| crystal | space group | system | method | remark | static relative permittivity | measured |
|---|---|---|---|---|---|---|
| Fr$_2$CaH$_4$ | I4/mmm, No. 139 | - | r²SCAN | - | 8.3 | - |
| ordered In0.25Ga0.25Al0.5N | R3m | - | r²SCAN | - | 9.7 | - |
| TlScCl$_2$F$_4$ | C2/m, No. 12 | - | PBEsol | - | 10.5 | - |
| CsRb$_2$Ir$_3$Se$_6$ | Cm, No. 8 | - | PBEsol | doubtful | 12.4 | - |
| SrCa$_2$N$_2$ | P$\bar{3}$m1, No. 164 | - | PBEsol | - | 28.3 | - |
| α-quartz GeO2 | P3121 | - | SG4 | - | 6.3 | GeO2 (phase not stated): static permittivity = 7.44 (in the basal plane, 298 K, infrared) |
| LaYV$_2$O$_8$ | I$\bar{4}$, No. 82 | (100) plane strained biaxially by -3%, remaining dimensions unchanged | PBEsol | - | 17.0 | - |
| Mg$_3$Te$_2$S | Cc, No. 9 | (001) plane strained biaxially by -0.75% | r²SCAN | - | 7.2 | - |
| Ba$_3$SrCl$_8$ | Pm$\bar{3}$m, No. 221 | - | PBEsol | - | 7.8 | - |
| CsGaPH | P3m1 | - | PBEsol | - | 11.5 | - |
| Cd2GeSiAsP3 | P1 | - | r²SCAN | - | 13.2 | - |
| KClF2 | R-3m | - | PBEsol | - | 5.9 | - |
| AgAuPbO$_2$ | C2/c, No. 15 | - | PBEsol | doubtful | 15.3 | - |
| CuAlSTe | I2$_1$2$_1$2$_1$, No. 24 | - | PBEsol | doubtful | 10.9 | - |
| CdHfO$_3$ | R$\bar{3}$, No. 148 | - | r²SCAN | - | 15.2 | - |
| CaGeSe$_2$ | R$\bar{3}$m, No. 166 | - | PBEsol | doubtful | 48.5 | - |